| crystal | theory | Ni-Cl distance (new bond in the first product) [Å] | Ni-Cl Mayer bond order (new bond in the first product) | Hirshfeld charge on the Ni in the first product [e] | Si-C distance (new bond in the second product) [Å] | Si-C Mayer bond order (new bond in the second product) | Hirshfeld charge on the Si in the second product [e] |
|---|---|---|---|---|---|---|---|
| gas-phase transfer of the allyl ligand from CpNi(allyl) to SiCl4, yielding CpNiCl and SiCl3CH2CHCH2 | ωB97X-D3(BJ) | 2.10 | 1.02 | 0.26 | 1.85 | 1.10 | 0.36 |